DFT results

* a-SiO2 with a surface OH coverage of 4.1 per nm², C6H6 adsorbed, 1.45 nm² cell: transition-state theory on optB88-vdW//r2SCAN+rVV10 (remark: not checked against measurements; one patch of a glass that a learned potential made; the slab has a lower form) Arrhenius E_des for intact molecular desorption at 250 °C 0.73 eV, log10[k_des,mol (s⁻¹)] at 150 °C 6.3, log10[k_des,mol (s⁻¹)] at 250 °C 8.0, log10[k_des,mol (s⁻¹)] at 350 °C 9.1, log10[k_des,mol (s⁻¹)] at 450 °C 9.9